Calculated properties

Ba4Ge2Se4Te3S [Pm, No. 6] by DFT (PBEsol) -> formation energy referenced to the P21/m phases of Ba2GeSe2Te2 and Ba2GeSe2S2 7.726 meV per atom, directional harmonic mean hole mass ⟨1/mh*⟩⁻¹ 0.389 m_0
Ba2GeSe2TeS [Pm, No. 6] by RPBE (remark: doubtful: it includes the strain energy of another functional's geometry) -> formation energy referenced to the P21/m phases of Ba2GeSe2Te2 and Ba2GeSe2S2 10.00 meV per atom